According to DFT (PBEsol), orthorhombic W2Ru5Co (Amm2) (remark: without LO-TO splitting) has a top optical phonon of 262 cm-1. At the hybrid DFT (HSE06) level, orthorhombic TiV2Ga3 (Cmmm) (remark: without LO-TO splitting) shows a top optical phonon of 323 cm-1. According to PET-MAD-S 1.6 (machine-learned potential), Nb6GaBi (Pm-3) (remark: without LO-TO splitting) has a top optical phonon of 221 cm-1. At the PET-OMAD-S (machine-learned potential) level, tetragonal Ti2RuRh5 (I4/mmm) (remark: without LO-TO splitting) shows a top optical phonon of 267 cm-1. At the vdW-DF2 level, monoclinic ordered In0.5Ga0.5Cl3 (C2) (remark: without LO-TO splitting) shows a top optical phonon of 267 cm-1. At the MACE-MPA-0 (machine-learned potential) level, monoclinic TiMoPd4 (C2/m) (remark: without LO-TO splitting) shows a top optical phonon of 191 cm-1. At the PET-OMat-S (machine-learned potential) level, Y3Pd3CdIn2 (Amm2) (remark: without LO-TO splitting) shows a top optical phonon of 163 cm-1. At the SevenNet-0 (machine-learned potential) level, orthorhombic FeMn2Si2 (Immm) (remark: doubtful: it relaxed to a cell whose proportions differ from the given one's by over 8%; without LO-TO splitting) shows a top optical phonon of 502 cm-1. According to PET-OMAD-S (machine-learned potential), tetragonal ordered Ge0.875Si0.125 (P-4m2) (remark: without LO-TO splitting) has a top optical phonon of 381 cm-1. According to PET-OMat-S (machine-learned potential), Ni2RhAl4 (R-3m) (remark: without LO-TO splitting) has a top optical phonon of 359 cm-1. According to rigid-ion Morse (force field), trigonal ZrGe2O6 (P-31m) (remark: without LO-TO splitting) has a top optical phonon of 913 cm-1. At the DFT (LDA) level, rhombohedral InSbSe2 (R-3m) (remark: without LO-TO splitting) shows a top optical phonon of 153 cm-1.